First-principles data

rev-vdW-DF2 predicts that the CH3NC(CH3)NCH2 + O → CH3NC(CH3)NCH + OH reaction with all species adsorbed on Ru(0001) (remark: this method missed its lab check) has an activation barrier from the separately adsorbed reactants of 1.53 eV. r²SCAN+rVV10//rev-vdW-DF2 gives the reaction of adsorbed cyclo[CCHCHCHCHCH] with adsorbed O to adsorbed cyclo[CCCHCHCHCH] and OH on Mo(110) (remark: the same calculation in rev-vdW-DF2 missed its lab check) an activation barrier from the separately adsorbed reactants of 1.69 eV.